{"formula": "hexagonal Na3KSi8", "sg": "P6/mmm, no. 191", "xc": "r2SCAN meta-GGA", "polarised reflectance contrast ΔR at 633 nm [points]": 40, "redness minus yellowness (a* − b*)": 32}
{"formula": "monoclinic In2MgSe2S2", "sg": "P2/m, no. 10", "xc": "r2SCAN+rVV10", "modulus of rigidity [GPa]": 37, "modulus of elasticity [GPa]": 90}
{"formula": "trigonal Mn2HgSr4O9", "sg": "P321, no. 150", "case": "(11-20)-oriented surface", "xc": "r2SCAN+U", "γ_surf [J/m2]": 0.89}
{"formula": "hexagonal IrLa2Si3", "sg": "P6/mmm, no. 191", "xc": "r2SCAN meta-GGA", "electrical resistivity due to phonon scattering at 300 K in the direction of highest conductivity, calculated with r²SCAN [micro-ohm cm]": 39.79, "r2SCAN electrical resistivity anisotropy ratio (max/min)": 1.05, "electrical resistivity due to phonon scattering at 77 K, calculated with Ziman's formula and the r2SCAN functional [micro-ohm cm]": 6.15, "temperature coefficient of the phonon-limited resistivity at 300 K [% per K]": 0.372, "r2SCAN Drude scattering time τ at 300 K [fs]": 16.4, "unscreened plasma frequency ω_p from the r²SCAN functional [eV]": 2.72}
{"formula": "monoclinic As2Se5 (arsenic pentaselenide)", "sg": "Cc, no. 9", "xc": "HSE06 hybrid DFT", "computed direct band gap [eV]": 1.50}
{"formula": "monoclinic Zr2AlSc2MgN6", "sg": "C2/m, no. 12", "xc": "r2SCAN meta-GGA", "ρ [g/cm3]": 5.12, "E_compound − E_competing phases [meV/atom]": 125, "atomization energy per atom [eV per atom]": 6.21, "density of states at the Fermi energy [per eV per atom]": 0.14}
{"formula": "triclinic Ta13RhO34", "sg": "P1, no. 1", "xc": "r2SCAN+rVV10", "modulus of rigidity [GPa]": 86, "modulus of elasticity [GPa]": 220}
{"formula": "NaTaWO6", "sg": "P3", "xc": "r2SCANh", "total magnetic moment per atom [μB per atom]": 0.00}
{"formula": "triclinic Ga8Te7Se5", "sg": "P1, no. 1", "case": "(21-1)-oriented surface", "xc": "r2SCAN+rVV10", "γ_surf [J/m2]": 0.51}
{"formula": "orthorhombic RuTcY", "sg": "Ima2, no. 46", "case": "spin-orbit: if heavy", "xc": "isotropic Eliashberg theory in r2SCAN", "superconducting T_c within the isotropic approximation to Eliashberg theory [K]": 8.2}
{"formula": "trigonal Ga4Mn12Na4K3As12Te4", "sg": "P-3m1, no. 164", "case": "double counting: fixed, bands: r2scan, kelvin: 600", "xc": "r2SCAN+DMFT at 600 K with a fixed double counting", "resistivity change with the assumed scattering rate scaled by 0.1 [%]": 12, "DMFT-calculated S²/ρ in the PM phase at 600 K [μW/(cm K²)]": 4.2, "paramagnetic DMFT electronic thermal conductivity at 600 K [W m-1 K-1]": 0.5}
{"formula": "cubic RhNiY2", "sg": "Fm-3m, no. 225", "case": "(110)-oriented surface, without spin polarization", "xc": "DFT (PBEsol)", "γ_surf [J/m2]": 1.26}
{"formula": "orthorhombic Fe2SrS3", "sg": "Pmc2_1, no. 26", "case": "gap: HSE06, wavelength: 193, period: 100, width: 30, height: 150", "xc": "Meep, on r2SCAN with the gap of HSE06", "wire-grid polarizer extinction ratio at 193 nm [dB]": 42.1, "wire-grid polarizer transmittance at 193 nm [%]": 26}
{"formula": "trigonal Ag4Li5GeSb2", "sg": "P3m1, no. 156", "xc": "r2SCAN meta-GGA", "ρ [g/cm3]": 6.23, "E_compound − E_competing phases [meV/atom]": 58, "atomization energy per atom [eV per atom]": 2.71, "density of states at the Fermi energy [per eV per atom]": 0.15}
{"formula": "monoclinic TaAlZn2N4", "sg": "Pc, no. 7", "xc": "HSE06 hybrid DFT", "total magnetic moment per atom [μB per atom]": 0.00}
{"formula": "orthorhombic silicon diarsenide", "xc": "r2SCAN's bands fitted to HSE06's (with spin-orbit coupling)", "E_g of the adopted band structure in HSE06 with spin-orbit interaction [eV]": 1.50}
{"formula": "zincblende mercury telluride", "xc": "the RPA on the bulk modulus (on r2SCAN's orbitals)", "bulk modulus in the random-phase approximation [GPa]": 45, "experiment": "bulk modulus 42.3 GPa (zincblende)"}
{"formula": "trigonal ScZn2CuO4", "sg": "P-3m1, no. 164", "case": "temperature: 300", "xc": "r2SCAN meta-GGA", "lattice thermal conductivity along the c axis at 300 K (BTE, r2SCAN) [W m-1 K-1]": 13.10}
{"formula": "monoclinic PrTaO4 (praseodymium orthotantalate)", "sg": "C2/c, no. 15", "xc": "fully quasi-harmonic phonons in HSE06 (with r2SCAN's k-mesh correction)", "HSE06 fully quasi-harmonic mean linear CTE at 300 K [×10⁻⁶ K⁻¹]": 10.5}
{"formula": "TiWC2", "sg": "R-3m", "xc": "r2SCAN meta-GGA", "absorption length at 30.4 nm (TDDFT) [nm]": 16.5, "absorption length at 58.4 nm (TDDFT) [nm]": 5.4, "30.4 nm reflectivity calculated with time-dependent DFT [%]": 0.53, "58.4 nm reflectivity calculated with time-dependent DFT [%]": 32.9}
{"formula": "tetragonal Ga2AuLiTe4", "sg": "P-4m2, no. 115", "xc": "HSE06 hybrid DFT", "computed energy band gap [eV]": 0.48}
{"formula": "orthorhombic Ga2HgGeP4", "sg": "Pmn2_1, no. 31", "case": "(230)-oriented surface", "xc": "r2SCAN meta-GGA", "γ_surf [J/m2]": 0.62}
{"formula": "β-brass (ZnCu)", "sg": "Pm-3m, no. 221", "xc": "r2SCAN meta-GGA", "computed energy band gap [eV]": 0.00, "experiment": "band gap 0 eV (metallic, no gap)"}
{"formula": "Ta2Os3IrZn2", "sg": "P4/mmm", "xc": "r2SCAN meta-GGA", "ρ [g/cm3]": 17.52, "E_compound − E_competing phases [meV/atom]": 80, "atomization energy per atom [eV per atom]": 6.52, "density of states at the Fermi energy [per eV per atom]": 0.30}